Σ5 (210) symmetric tilt grain boundary about the [001] axis in L12 Al₃Sc, with Sc substituting for Al, solute coverage of 0.89 nm⁻² by r2SCAN -> shortest Sc-Al distance 2.82 Å, shortest Sc-Sc distance 3.03 Å, expansion normal to the boundary, relative to the clean one 0.05 Å